Simulation summary

crystal & symmetry & system & functional & D(E) averaged from about 0.4 eV below to about 0.4 eV above E$_{F}$ [states/eV per atom] \\
\hline
Ti$_{2}$NbZn & P4/mmm & neutral titanium monovacancy, calculated in a cell of 32 atoms & DFT (PBEsol) & 1.070 \\